| crystal | space group | functional | remark | energy of mixing from V3Ir5 and Nb3Ir5 in the Amm2 structure [meV/atom] |
|---|---|---|---|---|
| orthorhombic Ir5V2Nb | Amm2, #38 | LDA | doubtful: it includes the strain energy of another functional's geometry | 4.293 |